Calculated properties

Q: What does DD-PBE0 on HSE06 geometries give for a Zr–La defect pair (Zr_Hf–La_Hf) in orthorhombic hafnium oxide [No. 29] (charge 0, spin 1/2, about C1 symmetry, nucleus: Hf with 7 O at 2.02 to 2.25 Å, 2.1 Å from the atom with the most spin) (remark: a lower, rearranged state exists; the electron may be partly the host's own)?
A: The atomic spin population (Voronoi partitioning) is -0.012 electrons.